DFT results

1. α-alumina, vacancy on the oxygen sublattice paired with calcium on the aluminum site, charge 0, spin 1/2, about C1 symmetry, nucleus: Ca with 5 O at 2.09 to 2.44 Å, part of the defect, 3.03 Å from the atom with the most spin: DFT-HSE06 (remark: the isotropic part lacks core polarization) smallest-magnitude principal value of the ⁴³Ca hyperfine tensor -70.4 MHz, Ca-43 hyperfine principal value with the intermediate modulus -70.6 MHz, largest principal ⁴³Ca hyperfine interaction constant by absolute value -92.4 MHz